Calculated properties

CrGeO3(OH) (Cc)
functional: DFT-r2SCAN
ρ_calc: 5.29 g/cm^3
energy relative to competing phases: 36 meV per atom
energy of cohesion: 4.86 eV atom⁻¹

dichromium nitride (P-31m)
functional: DFT-r2SCAN
ρ_calc: 6.36 g/cm^3
energy relative to competing phases: 138 meV per atom
energy of cohesion: 4.36 eV atom⁻¹
electronic DOS g(E_F): 0.42 per eV per atom
measured: density = 6.51 g/cm³ (hexagonal, theoretical), cohesive energy = 4.78 eV per atom (hexagonal, atomization enthalpy at 298 K, thermochemical cycle)

Rb13Fe17O32 (P1)
functional: r2SCAN+U
ρ_calc: 4.11 g/cm^3

ZnInGeN3 (Cc)
functional: DFT-r2SCAN
ρ_calc: 6.45 g/cm^3
energy relative to competing phases: 26 meV per atom
energy of cohesion: 3.92 eV atom⁻¹

MgSn3As2Br2 (R3m)
functional: r2SCAN+rVV10
ρ_calc: 5.36 g/cm^3
energy relative to competing phases: 153 meV per atom
energy of cohesion: 3.20 eV atom⁻¹
electronic DOS g(E_F): 0.11 per eV per atom

Au2Sn3 (P6_3/mmc), NSP calculation
functional: DFT-r2SCAN
ρ_calc: 9.56 g/cm^3
energy of cohesion: 3.42 eV atom⁻¹
electronic DOS g(E_F): 0.339 per eV per atom

Fe3V2O8 (Cmce)
functional: r2SCAN+U
ρ_calc: 4.45 g/cm^3
energy relative to competing phases: 17 meV per atom

Sr4TaP (P4/nmm)
functional: DFT-r2SCAN
ρ_calc: 3.80 g/cm^3
energy relative to competing phases: 157 meV per atom
energy of cohesion: 3.46 eV atom⁻¹
electronic DOS g(E_F): 0.32 per eV per atom